Simulation summary

PET-OMAD-S (machine-learned potential) predicts that Ga₄In₃SbAs₆ (R3m, rhombohedral) (+1% biaxial strain parallel to (0001)) has a strain energy per atom of 1.727 meV/atom and a mean in-plane stress σ∥ (positive = tensile) of 1.092 GPa. HSE06 gives SnPb₂SSe₂ (Imm2, orthorhombic) a calculated E_gap of 0.34 eV. MACE-MPA-0 (machine-learned potential) gives MoP2 (Pa-3) a θD^el of 206.8 K. AM05 predicts that Ta₆Ti₂Zr (C2/m, monoclinic) has an average DOS within approximately ±0.2 eV of the Fermi level of 1.655 states/eV per atom. BLYP gives W₂VTaC₃ (R3m, rhombohedral) an average DOS within approximately ±0.2 eV of the Fermi level of 0.467 states/eV per atom. HSE06 predicts that ZnHg₂PbSe₄ (R3m, rhombohedral) has an average volume per atom of 30.0 A^3/atom. PBEsol gives TlAgPtF6 (P312) an average electron effective mass of 1.46 m0. PBEsol predicts that AlAgGeS₄ (C2, monoclinic) (remark: doubtful: it relaxed to a cell whose proportions differ from the given one's by over 8%) has a formation energy of -0.54 eV/atom. r2SCAN predicts that RuCo3Pt2Ni2 (P-4m2) (at 4 GPa) (remark: doubtful) has an average volume per atom of 12.3 A^3/atom. vdW-DF3-opt2 predicts that MoTa₂S₄Se₂ (P3m1, trigonal) has an average volume per atom of 20.2 A^3/atom. optPBE-vdW predicts that Zn₂Au₂Ba₃P₄ (P-3m1, trigonal) (-1% biaxial strain parallel to (0001)) has an average DOS within approximately ±0.4 eV of the Fermi level of 0.170 states/eV per atom and a mean in-plane stress σ∥ (positive = tensile) of -1.111 GPa. r2SCAN predicts that WTa₄C₄ (I4/m, tetragonal) has a crystallographic density Dx of 14.83 g/cm³, a ⟨dNN⟩ of 2.147 Å, a lattice constant a of 6.928 Å, a unit cell dimension c of 4.459 Å and a mean distance d_avg of the 4 nearest atoms from the W site of 2.180 Å. PBEsol gives Na₂CsSbSe₄ (I-42m, tetragonal) a c13 of 10.83 GPa, a c33 of 20.64 GPa, a c44 of 5.79 GPa, a Voigt-Reuss-Hill Poisson ratio ν_VRH of 0.323, a longitudinal sound velocity vl (polycrystalline) of 2.693 km/s and a polycrystalline transverse sound velocity of 1.377 km/s. PET-MAD-S 1.6 (machine-learned potential) predicts that SrCaSnP2 (Cmc21) has a GH of 23.12 GPa, a Young's modulus (Voigt–Reuss–Hill average) of 59.05 GPa, a Voigt-Reuss-Hill Poisson ratio ν_VRH of 0.277, a longitudinal sound velocity vl (polycrystalline) of 4.438 km/s, a polycrystalline transverse sound velocity of 2.465 km/s and a θD^el of 272.8 K. HSE06 gives Al₂Bi₂BaO₇ (R32, rhombohedral) (ε_[0001] = -3%, uniaxial) a calculated E_gap of 4.56 eV. LDA gives selenium (C222₁, orthorhombic) (ε_[010] = -2%, uniaxial) (remark: doubtful: it relaxed to a cell whose proportions differ from the given one's by over 8%) a calculated E_gap of 0.31 eV. In experiments on unstrained Se (hexagonal tellurium structure), the band gap is 1.8 eV (298 K).